First-principles data

At the r2SCAN+U+rVV10 level, chromium pentafluoride (CrF$_{5}$) (P2$_{1}$2$_{1}$2$_{1}$) shows a hole effective mass along the a axis of 8.7 m_e.
At the r2SCAN+rVV10 shifted to the HSE06 gap level, YUS$_{4}$ (C2/m) shows a zero-frequency electronic refractive index of 2.45, an ion-clamped dielectric constant of 6.01, a refractive index n (λ = 589 nm) of 2.64, a Δn(λ → ∞) of 0.307, a Δn at 589 nm of 0.379 and a direct absorption edge (α = 1 μm⁻¹) of 2.79 eV.
At the r2SCAN level, UCoP2 (P4/nmm) shows a L* (CIELAB colour) of 76, a CIE 1976 a* coordinate of 0.00, a b* of 3 and a CIE 1976 a,b chroma of 3.
At the r2SCAN+rVV10 shifted to the HSE06 gap level, RbPbVS4 (P21/m) shows a calculated onset–gap separation (E$_{onset}$ − E$_{gap}$) of 0.15 eV, a direct absorption edge (α = 10 μm⁻¹) of 2.67 eV, a direct optical absorption coefficient α at λ = 589 nm of 0.00 per μm and a maximum theoretical PV efficiency for a 0.5-micrometer-thick absorber (direct absorption only) of 10.6 %.
At the r2SCAN level, Ba$_{2}$Ca$_{3}$Al$_{3}$Ge$_{4}$ (P$\bar{6}$2m) shows a spectral width of the indefinite-permittivity range of 0.17 eV and a mean ε2 over 800–2500 nm (interband only, no Drude term) of 6.7.
At the r2SCAN level, In$_{3}$AsS$_{2}$ (Immm) shows a NN In–S separation of 2.75 Å and a NN In–As separation of 2.81 Å.
At the HSE06 level, K$_{2}$PtPuO$_{6}$ (Fm$\bar{3}$m) (remark: In HSE06's run a moment on Pu fell from 2.06 to 0.00 μB. In many like cases that we examined, a state that kept its moment lay lower in HSE06, so this gap may be a higher state's, and far off) shows a calculated smallest direct gap of 2.15 eV.
According to r2SCAN, TiNb$_{2}$Sb (Ama2) has a volume per atom of 18.1 Å3/atom.
According to HSE06, Ca3SnTe4 (P4/mmm) has a calculated energy band gap of 0.97 eV.
At the r2SCAN level, YMgCo$_{2}$Ni$_{2}$ (Imm2) shows a N(E$_{F}$) of 0.43 per eV per atom.
According to r2SCAN, YNiBN (P4/nmm) has a ħω_p (intraband, unscreened) of 4.38 eV, a lowest plasmon energy of 15.93 eV, a solar energy absorption of an opaque layer of 53 %, a visible transmittance T$_{vis}$ at a film thickness of 10 nm of 46 %, a spectral width of the indefinite-permittivity range of 0.00 eV and a mean ε2 over 800–2500 nm (interband only, no Drude term) of 13.
According to r2SCAN, SrRhCuSb2 (P4/nmm) has a spectral width of the indefinite-permittivity range of 0.00 eV and a mean ε2 over 800–2500 nm (interband only, no Drude term) of 24.
At the r2SCAN level, Ti$_{4}$Ni$_{2}$P$_{3}$ (Amm2) shows a rigidity modulus of 108 GPa, a Young's modulus (Y) of 272 GPa, a Poisson's ratio of 0.26, a density of 5.67 g/cc, a modulus of hydrostatic compression of 187 GPa and a Ranganathan–Ostoja-Starzewski anisotropy index of 0.40.
According to r2SCAN+U, CuSc$_{2}$(P$_{2}$O$_{7}$)$_{2}$ (P2$_{1}$/c) has a Sc quadrupolar coupling constant C$_{Q}$ (absolute value) of 11.3 MHz and a maximum scandium nuclear quadrupole resonance (NQR) frequency of 2.36 MHz.
At the r2SCAN level, Ca$_{2}$MgIn$_{2}$ (P4/mbm) shows a plasma frequency ω$_{p}$ of 4.60 eV, an rms electron group velocity at E$_{F}$ of 6.76 ×10⁵ m/s, a λ × ρ$_{0}$ of 16.8 ×10⁻¹⁶ Ω m², a lowest plasma frequency ω$_{p}$ of 3.93 eV, a maximum plasma frequency of 4.91 eV and an electrical resistivity times electron mean free path (ρ·λ) for transport along the best axis of 16.2 ×10⁻¹⁶ Ω m².
At the r2SCAN level, Ag$_{3}$Mg$_{2}$RuO$_{6}$ (C2/m) shows a NN Ru–O separation of 1.97 Å, a NN Mg–O separation of 2.08 Å and a NN Ag–O separation of 2.41 Å.
According to r2SCAN, Ga3 Mg2 Tc1 (No. 166) has a NN Tc–Ga separation of 2.57 Å and a NN Mg–Ga separation of 2.93 Å.
At the r2SCAN shifted to the HSE06 gap level, TlCO3 (R-3) shows a n$_{o}$(589 nm) of 2.02 and a refractive index along the c axis at 589 nm of 1.79.
At the HSE06 level, YWO$_{4}$Cl (C2/m) shows a calculated smallest direct gap of 4.91 eV, a calculated band gap with SOC of 4.52 eV and a calculated minimum direct band gap with spin-orbit coupling of 4.88 eV.
According to r2SCAN, Ni$_{3}$AuBi$_{8}$ (R$\bar{3}$) has a 3d-projected electron count per Ni site in the occupied bands of 8.9, a DOS-weighted average of E − E$_{F}$ over occupied Ni 3d states of -1.96 eV, a 5d-projected electron count per Au site in the occupied bands of 9.6, a DOS-weighted average of E − E$_{F}$ over occupied Au 5d states of -4.96 eV, a 6s-projected electron count per Bi site in the occupied bands of 1.9 and a DOS-weighted average of E − E$_{F}$ over occupied Bi 6s states of -11.01 eV.
According to r2SCAN, Zr$_{5}$Ge$_{3}$N (P6$_{3}$/mcm) has a V$_{zz}$(Ge) of 9.57 ×10²¹ V/m², an electric field gradient asymmetry η at the germanium nucleus of 0.86, a Ge quadrupolar coupling constant C$_{Q}$ (absolute value) of 45.4 MHz, a maximum germanium nuclear quadrupole resonance (NQR) frequency of 7.09 MHz, a V$_{zz}$(N) of -1.17 ×10²¹ V/m² and an electric field gradient asymmetry η at the nitrogen nucleus of 0.00.
At the r2SCAN level, Ti$_{4}$GeC$_{2}$Sb (P$\bar{6}$m2) shows a mean ε2 over 800–2500 nm (interband only, no Drude term) of 33.
According to r2SCAN, Sr$_{2}$Pd$_{5}$Ag$_{5}$ (Pmmm) has an ε″ (interband, 0.5 eV) of 15, an ε″ (interband, 0.75 eV) of 21, an ε″ (interband, 1 eV) of 22, an ε″ (interband, 1.25 eV) of 22, an ε″ (interband, 1.5 eV) of 27 and an ε″ (interband, 2 eV) of 17.
At the r2SCAN level, Pm$_{6}$WO$_{12}$ (R$\bar{3}$) (remark: 4f levels left out) shows an E$_{hull}$ of 0.0 meV/atom, a density of 7.34 g/cc and an energy of formation including the spin-orbit interaction of -3.473 eV per atom.